Simulation summary

| Crystal | System | Theory | Remark | Length of the shortest nickel–silicon bond [Å] | d_max(Ni–Si) [Å] | Nickel–titanium bond distance to the adsorbate [Å] |
|---|---|---|---|---|---|---|
| clean NiSi(010) surface (indexed in Pnma with b as the shortest axis) | surface Ni atom (bonded to 6 Si, and to Ti of the adsorbate; 1.4 Å below the adsorbate-free surface's top heavy atom) beside intact adsorbed Ti(OMe)4, adsorbed at an areal density of 0.89/nm² | r2SCAN+rVV10 | the thin slab distorts; the surface is metastable, as it has a lower form; partly dissociated, with a bond stretched by over 18% | 2.30 | 2.51 | 3.23 |